Calculated properties

1. gaseous Zr(MeCp)2⁺, doublet, cation of: bis(methylcyclopentadienyl)zirconium: ωB97X-D3(BJ) Zr partial atomic charge (Hirshfeld) 0.64 e, Hirshfeld charge on each methylcyclopentadienyl ligand 0.18 e, net Hirshfeld spin population at the Zr site 0.79, Hirshfeld spin population on each methylcyclopentadienyl ligand 0.11
2. gaseous ZrCl(NMe2)⁺, doublet, cation of: chloro(dimethylamido)zirconium: ωB97X-D3(BJ) Zr partial atomic charge (Hirshfeld) 0.94 e, Cl partial atomic charge (Hirshfeld) -0.09 e, q_Hirshfeld(NMe2) 0.15 e, net Hirshfeld spin population at the Zr site 0.98, net Hirshfeld spin population at the Cl site 0.01, Hirshfeld ρ_spin(NMe₂) 0.00
3. gaseous ZrCl3(OEt)⁻, doublet, anion of: trichloro(ethoxo)zirconium: ωB97X-D3(BJ) Zr partial atomic charge (Hirshfeld) 0.40 e, Hirshfeld partial charge on each chlorine atom -0.37 e, net Hirshfeld charge on the ethoxide ligand -0.31 e, net Hirshfeld spin population at the Zr site 0.84, Hirshfeld N_α − N_β for each Cl atom 0.04, ethoxy group spin population (Hirshfeld) 0.04
4. gaseous ZrCl(OMe)3, name: chlorotrimethoxozirconium: ωB97X-D3(BJ) Zr partial atomic charge (Hirshfeld) 0.81 e, Cl partial atomic charge (Hirshfeld) -0.27 e, stockholder (Hirshfeld) charge per MeO ligand -0.18 e
5. gaseous ZrCp(NH2)2, name: diamido(cyclopentadienyl)zirconium: ωB97X-D3(BJ) Zr partial atomic charge (Hirshfeld) 0.48 e, Hirshfeld charge of the cyclopentadienyl ligand -0.07 e, Hirshfeld q(NH2) per ligand -0.21 e, net Hirshfeld spin population at the Zr site 0.86, total Hirshfeld spin population of the C5H5 fragment 0.12, Hirshfeld spin population on each NH2 ligand 0.01
6. gaseous Zr(OtBu)2⁺, doublet, cation of: bis(tert-butoxo)zirconium: ωB97X-D3(BJ) Zr partial atomic charge (Hirshfeld) 0.99 e, Hirshfeld charge on each tert-butoxo ligand 0.00 e, net Hirshfeld spin population at the Zr site 0.97, Hirshfeld spin population on each tert-butoxo ligand 0.01
7. gaseous ZrMeF⁺, doublet, cation of: fluoro(methyl)zirconium: ωB97X-D3(BJ) Zr partial atomic charge (Hirshfeld) 1.21 e, net Hirshfeld charge on the Me ligand -0.02 e, F partial atomic charge (Hirshfeld) -0.19 e, net Hirshfeld spin population at the Zr site 0.96, Hirshfeld spin population of the methyl group 0.03, net Hirshfeld spin population at the F site 0.01
8. gaseous ZrI2⁻, doublet, anion of: zirconium diiodide: ωB97X-D3(BJ) (remark: a ground state's spin is unsure) Zr partial atomic charge (Hirshfeld) -0.26 e, Hirshfeld partial charge on each iodine atom -0.37 e, net Hirshfeld spin population at the Zr site 0.99, Hirshfeld N_α − N_β for each I atom 0.01
9. gaseous ZrCp(OH)3⁻, doublet, anion of: (cyclopentadienyl)trihydroxozirconium: ωB97X-D3(BJ) (remark: the ion is at best metastable) Zr partial atomic charge (Hirshfeld) 0.42 e, Hirshfeld charge of the cyclopentadienyl ligand -0.37 e, minimum Hirshfeld fragment charge q(OH) of one hydroxo ligand -0.37 e, highest net Hirshfeld charge of any hydroxido ligand -0.34 e, net Hirshfeld spin population at the Zr site 0.75, total Hirshfeld spin population of the C5H5 fragment 0.15
10. gaseous ZrCl(NMe2), name: chloro(dimethylamido)zirconium: ωB97X-D3(BJ) (remark: a ground state's spin is unsure) Zr partial atomic charge (Hirshfeld) 0.40 e, Cl partial atomic charge (Hirshfeld) -0.27 e, q_Hirshfeld(NMe2) -0.13 e, net Hirshfeld spin population at the Zr site 1.89, net Hirshfeld spin population at the Cl site 0.04, Hirshfeld ρ_spin(NMe₂) 0.08
11. gaseous ZrF4(OMe2), name: (dimethyl ether)tetrafluorozirconium: ωB97X-D3(BJ) Zr partial atomic charge (Hirshfeld) 0.89 e, Hirshfeld partial charge on each fluorine atom -0.28 e, Hirshfeld charge on the dimethyl ether ligand 0.25 e
12. gaseous Zr(NH2)2⁻, doublet, anion of: diamidozirconium: ωB97X-D3(BJ) Zr partial atomic charge (Hirshfeld) -0.34 e, Hirshfeld q(NH2) per ligand -0.33 e, net Hirshfeld spin population at the Zr site 0.99, Hirshfeld spin population on each NH2 ligand 0.01
13. gaseous ZrCpF⁻, quartet, anion of: (cyclopentadienyl)fluorozirconium: ωB97X-D3(BJ) (remark: a ground state's spin is unsure) Zr partial atomic charge (Hirshfeld) -0.04 e, Hirshfeld charge of the cyclopentadienyl ligand -0.58 e, F partial atomic charge (Hirshfeld) -0.38 e, net Hirshfeld spin population at the Zr site 2.38, total Hirshfeld spin population of the C5H5 fragment 0.59, net Hirshfeld spin population at the F site 0.02
14. gaseous Zr(OtBu)4⁻, doublet, anion of: tetrakis(tert-butoxo)zirconium: ωB97X-D3(BJ) (remark: the ion is at best metastable) Zr partial atomic charge (Hirshfeld) 0.57 e, Hirshfeld charge on each tert-butoxo ligand -0.39 e, net Hirshfeld spin population at the Zr site 0.83, Hirshfeld spin population on each tert-butoxo ligand 0.04
15. gaseous Zr(OEt)4⁻, doublet, anion of: tetraethoxozirconium: ωB97X-D3(BJ) (remark: the ion is at best metastable) Zr partial atomic charge (Hirshfeld) 0.55 e, least positive Hirshfeld charge on one ethoxo ligand -0.39 e, most positive Hirshfeld charge on one ethoxo ligand -0.38 e, net Hirshfeld spin population at the Zr site 0.84, Hirshfeld spin population on each ethoxo ligand 0.04
16. gaseous Zr(OMe)4⁺, doublet, cation of: tetramethoxozirconium: ωB97X-D3(BJ) Zr partial atomic charge (Hirshfeld) 0.96 e, least positive Hirshfeld partial charge on a methoxide ligand -0.10 e, most positive Hirshfeld partial charge on a single methoxide ligand 0.36 e, net Hirshfeld spin population at the Zr site 0.01, lowest sum of Hirshfeld atomic spin populations over one methoxido ligand 0.02, highest Hirshfeld spin density on a single methoxy group 0.96
17. gaseous ZrF(NH2)⁺, doublet, cation of: amidofluorozirconium: ωB97X-D3(BJ) Zr partial atomic charge (Hirshfeld) 1.20 e, F partial atomic charge (Hirshfeld) -0.20 e, Hirshfeld partial charge on the amido ligand 0.00 e, net Hirshfeld spin population at the Zr site 0.99, net Hirshfeld spin population at the F site 0.01, Hirshfeld spin population of the amido group 0.01
18. gaseous ZrCl3(StBu)⁺, doublet, cation of: (tert-butanethiolato)trichlorozirconium: ωB97X-D3(BJ) Zr partial atomic charge (Hirshfeld) 0.67 e, least positive chlorine partial atomic charge (Hirshfeld) -0.09 e, maximum Hirshfeld atomic charge q_max(Cl) -0.07 e, Hirshfeld charge on the tert-butanethiolato ligand 0.57 e, net Hirshfeld spin population at the Zr site 0.04, minimum Hirshfeld spin population on any Cl atom 0.00
19. gaseous Zr(NMe2)⁻, triplet, anion of: (dimethylamido)zirconium: ωB97X-D3(BJ) Zr partial atomic charge (Hirshfeld) -0.58 e, q_Hirshfeld(NMe2) -0.42 e, net Hirshfeld spin population at the Zr site 1.94, Hirshfeld ρ_spin(NMe₂) 0.06
20. gaseous ZrCl3(NCO)⁻, doublet, anion of: trichloro(isocyanato)zirconium: ωB97X-D3(BJ) Zr partial atomic charge (Hirshfeld) 0.45 e, Hirshfeld partial charge on each chlorine atom -0.33 e, Hirshfeld charge on the isocyanato ligand -0.46 e, net Hirshfeld spin population at the Zr site 0.82, Hirshfeld N_α − N_β for each Cl atom 0.04, Hirshfeld spin population on the isocyanato ligand 0.06
21. gaseous ZrCl(NH2)2, name: diamidochlorozirconium: ωB97X-D3(BJ) Zr partial atomic charge (Hirshfeld) 0.58 e, Cl partial atomic charge (Hirshfeld) -0.26 e, Hirshfeld q(NH2) per ligand -0.16 e, net Hirshfeld spin population at the Zr site 0.96, net Hirshfeld spin population at the Cl site 0.02, Hirshfeld spin population on each NH2 ligand 0.01
22. gaseous ZrCl(OEt)⁻, doublet, anion of: chloro(ethoxo)zirconium: ωB97X-D3(BJ) Zr partial atomic charge (Hirshfeld) -0.21 e, Cl partial atomic charge (Hirshfeld) -0.41 e, net Hirshfeld charge on the ethoxide ligand -0.38 e, net Hirshfeld spin population at the Zr site 1.00, net Hirshfeld spin population at the Cl site 0.01, ethoxy group spin population (Hirshfeld) 0.00
23. gaseous Zr(iPr)Cl3⁻, doublet, anion of: trichloro(isopropyl)zirconium: ωB97X-D3(BJ) Zr partial atomic charge (Hirshfeld) 0.38 e, Hirshfeld charge on the isopropyl group -0.35 e, least positive chlorine partial atomic charge (Hirshfeld) -0.36 e, maximum Hirshfeld atomic charge q_max(Cl) -0.33 e, net Hirshfeld spin population at the Zr site 0.84, Hirshfeld spin population on the isopropyl ligand 0.05
24. gaseous ZrCl3(OiPr)⁻, doublet, anion of: trichloro(isopropoxo)zirconium: ωB97X-D3(BJ) Zr partial atomic charge (Hirshfeld) 0.40 e, Hirshfeld partial charge on each chlorine atom -0.36 e, net Hirshfeld charge on the OiPr ligand -0.31 e, net Hirshfeld spin population at the Zr site 0.84, Hirshfeld N_α − N_β for each Cl atom 0.04, isopropoxide Hirshfeld spin population 0.04
25. gaseous ZrCpH3, name: (cyclopentadienyl)trihydridozirconium: ωB97X-D3(BJ) Zr partial atomic charge (Hirshfeld) 0.53 e, Hirshfeld charge of the cyclopentadienyl ligand 0.06 e, net Hirshfeld charge on each monatomic H ligand of the central Zr -0.20 e
26. gaseous Zr(OH)2⁺, doublet, cation of: dihydroxozirconium: ωB97X-D3(BJ) Zr partial atomic charge (Hirshfeld) 1.17 e, sum of the O and H Hirshfeld charges in each hydroxo ligand -0.09 e, net Hirshfeld spin population at the Zr site 0.98, Hirshfeld spin population on each OH ligand 0.01
27. gaseous Zr(NEtMe)⁺, triplet, rearranged, cation of: (ethylmethylamido)zirconium: ωB97X-D3(BJ) Zr partial atomic charge (Hirshfeld) 0.83 e, net Hirshfeld spin population at the Zr site 1.92
28. gaseous ZrCl2(NEtMe), name: dichloro(ethylmethylamido)zirconium: ωB97X-D3(BJ) Zr partial atomic charge (Hirshfeld) 0.52 e, Hirshfeld partial charge on each chlorine atom -0.23 e, q_Hirshfeld(NEtMe) -0.05 e, net Hirshfeld spin population at the Zr site 0.95, Hirshfeld N_α − N_β for each Cl atom 0.02, Hirshfeld spin population on the NEtMe ligand 0.01
29. gaseous ZrF2Cl2, name: dichlorodifluorozirconium: ωB97X-D3(BJ) Zr partial atomic charge (Hirshfeld) 0.85 e, Hirshfeld partial charge on each fluorine atom -0.25 e, Hirshfeld partial charge on each chlorine atom -0.18 e
30. gaseous ZrCl4(CO)⁻, doublet, anion of: carbonyltetrachlorozirconium: ωB97X-D3(BJ) Zr partial atomic charge (Hirshfeld) 0.39 e, least positive chlorine partial atomic charge (Hirshfeld) -0.34 e, maximum Hirshfeld atomic charge q_max(Cl) -0.29 e, net Hirshfeld charge on coordinated CO -0.16 e, net Hirshfeld spin population at the Zr site 0.47, minimum Hirshfeld spin population on any Cl atom 0.02
31. gaseous Zr(SH)⁺, triplet, cation of: (sulfanyl)zirconium: ωB97X-D3(BJ) Zr partial atomic charge (Hirshfeld) 0.97 e, Hirshfeld partial charge of the hydrosulfido ligand 0.03 e, net Hirshfeld spin population at the Zr site 1.97, Hirshfeld spin population on the sulfanyl ligand 0.03
32. gaseous ZrCl3(NEtMe)⁺, doublet, cation of: trichloro(ethylmethylamido)zirconium: ωB97X-D3(BJ) Zr partial atomic charge (Hirshfeld) 0.72 e, Hirshfeld partial charge on each chlorine atom -0.09 e, q_Hirshfeld(NEtMe) 0.54 e, net Hirshfeld spin population at the Zr site 0.04, Hirshfeld N_α − N_β for each Cl atom 0.01, Hirshfeld spin population on the NEtMe ligand 0.94